DFT results

Crystal	Space group	System	Theory	Work function [eV]
(11-22) hexagonal Hf5Ge3 surface	P63/mcm	-	DFT-r2SCAN	3.84
In4Sb3Se	I-42m	(101) surface	r2SCAN+rVV10	4.27